Computed values

formula	space group	system	functional	remark	result	measured
Ag12Cd5AlSn5MoTe12Se12	C2	-	r2SCAN+rVV10	-	net magnetic moment μ 0.06 Bohr magnetons per atom	-
ordered RuTe$_{0.5}$S$_{1.5}$ (10$\bar{1}$4)	R3	-	r2SCAN+rVV10	may be polar	γ$_{surf}$ 1.56 J m-2	-
ScRhTe	F$\bar{4}$3m	-	r2SCAN	-	theoretical density 7.40 g/cm³; energy relative to competing phases -83 meV atom⁻¹; cohesion energy 5.11 eV atom⁻¹	-
CsNb$_{5}$W$_{4}$Si$_{18}$N$_{36}$	Cm	-	r2SCAN	-	theoretical density 4.47 g/cm³; energy relative to competing phases 38 meV atom⁻¹; cohesion energy 6.17 eV atom⁻¹; DOS(E$_{F}$) 0.10 per eV per atom	-
germanium monosulfide	Cmcm	-	HSE06	-	calculated band gap 0.58 eV	GeS (Pnma): band gap 1.65 eV
SrAg$_{4}$PdAl$_{4}$Si$_{4}$O$_{18}$	I4$_{1}$/amd	-	HSE06	-	calculated band gap 3.47 eV	-
Mg$_{9}$In$_{2}$O$_{12}$	C2/m	-	HSEsol	-	net magnetic moment μ 0.00 Bohr magnetons per atom	-
LaHgBi$_{2}$	P4/mmm	-	r2SCAN+rVV10	-	elongation of the Wulff polyhedron 1; particle flatness (Wulff model) 1; percentage of total facet area from the dominant form in the equilibrium morphology 27 %; Wulff-averaged surface energy 0.71 J m-2; energy of formation of a 5 nm nanocrystal -0.487 eV atom⁻¹; sphericity of the equilibrium crystal shape 0.97	-
LuSiBO$_{5}$	P2$_{1}$/c	-	r2SCAN	-	shear modulus 91 GPa; Young's modulus of elasticity 230 GPa	-
hexagonal C40 titanium disilicide	-	face: (1 0 0)	r2SCAN	-	Wulff-averaged surface energy 1.65 J m-2; particle flatness (Wulff model) 1; elongation of the Wulff polyhedron 1.09; sphericity of the equilibrium crystal shape 0.93; energy of formation of a 5 nm nanocrystal -0.324 eV atom⁻¹; area fraction of {100} facets in the Wulff shape 0.0 %	-
K$_{3}$Mg$_{2}$SbO$_{6}$ (001)	C2/m	-	band alignment in G0W0 (on r2SCAN's bands)	-	E$_{vac}$ − E$_{VBM}$ at the G0W0 level 2.87 eV; electron affinity from one-shot GW -3.29 eV	-
MnFe$_{3}$PTe$_{2}$Cl$_{2}$	Pc	-	r2SCAN	-	bulk modulus 23 GPa	-
HgAl$_{2}$S$_{4}$	I$\bar{4}$2m	-	r2SCAN+rVV10	-	formation energy from the elements -0.96 eV atom⁻¹	-
TlTa$_{6}$S$_{4}$	Pmc2$_{1}$	-	r2SCAN	-	surface energy of the most stable facet and termination 0.17 J m-2	-
Sc$_{3}$O	P$\bar{3}$m1	-	r2SCAN	-	bulk modulus 75 GPa	-
Ga$_{8}$Ti$_{7}$OsO$_{28}$	P1	-	r2SCAN	-	formation energy from the elements -2.47 eV atom⁻¹	-
K$_{5}$NaLiAl$_{3}$Ge$_{2}$O$_{12}$	P1	-	r2SCAN	-	calculated minimum direct energy gap 3.82 eV	-
Mg$_{6}$Zn$_{5}$In$_{2}$Sb$_{2}$O$_{18}$F$_{2}$ (101)	I$\bar{4}$	-	r2SCAN	may be polar	γ$_{surf}$ 1.38 J m-2	-
(NH$_{4}$)$_{3}$CsSn$_{4}$F$_{12}$	P1	-	derived from HSE06, and from the study of self-trapping (r2SCAN, with the carrier's self-interaction removed), with any spin-orbit correction	-	calculated separation of the self-trapped hole level from the CBM (any SOC correction included in the gap) 1.26 eV	-
Fe$_{11}$Ti(PO$_{4}$)$_{8}$	P$\bar{1}$	carriers: electrons	HSE06 with spin-orbit coupling where it matters, over all directions	without spin-orbit coupling	electron effective mass m* 23.06 m_e	-
Cu$_{3}$Ti$_{2}$Nb$_{2}$O$_{12}$ (210)	Pn$\bar{3}$	-	r2SCAN+U	may be polar	γ$_{surf}$ 1.35 J m-2	-
ordered Hg$_{0.0625}$Zn$_{0.9375}$	P$\bar{6}$m2	face: (0 0 1)	r2SCAN+rVV10	-	particle flatness (Wulff model) 2; elongation of the Wulff polyhedron 1; sphericity of the equilibrium crystal shape 0.86; area fraction of {0001} facets in the Wulff shape 42 %	-
WZ aluminum arsenide	-	-	a search for surface states (r2SCAN)	may differ on a face or cut of like energy	calculated total extent of surface states into the band gap 0.30 eV; calculated extent of occupied surface states into the band gap 0.00 eV; calculated extension of empty surface states into the gap from the conduction band edge 0.30 eV	-
RuVO$_{2}$F$_{6}$	C2	-	r2SCAN+rVV10	-	formation energy from the elements -2.26 eV atom⁻¹	-
La$_{8}$SiTe$_{7}$	Fm$\bar{3}$m	-	r2SCAN+rVV10	-	shear modulus 30 GPa; Young's modulus of elasticity 76 GPa	-
PbBiTe$_{3}$	R3m	-	r2SCAN+rVV10	-	net magnetic moment μ 0.00 Bohr magnetons per atom	-
La$_{10}$Zn$_{6}$O$_{21}$	Fmm2	-	r2SCAN+U	-	bulk modulus 126 GPa	-
La$_{2}$LuGa$_{4}$AlO$_{12}$	I4$_{1}$/acd	-	r2SCAN	-	bulk modulus 169 GPa	-
CrNbO	P4/nmm	-	r2SCAN	-	theoretical density 7.57 g/cm³; energy relative to competing phases 352 meV atom⁻¹; cohesion energy 5.38 eV atom⁻¹; DOS(E$_{F}$) 0.51 per eV per atom	-
Ba$_{2}$Ag$_{2}$O$_{5}$	Pbam	-	r2SCAN	-	theoretical density 6.78 g/cm³; energy relative to competing phases 65 meV atom⁻¹; cohesion energy 4.09 eV atom⁻¹	-
high-pressure monoclinic niobium trisulfide (20$\bar{3}$)	-	-	r2SCAN+rVV10	-	γ$_{surf}$ 0.31 J m-2	-
ZnSnP2	Pna21	-	r2SCAN+rVV10, with faces that a learned potential relaxed and DFT didn't	-	E$_{form}$ of a 5 nm particle from MLFF-relaxed slabs not re-relaxed in DFT -0.083 eV atom⁻¹	-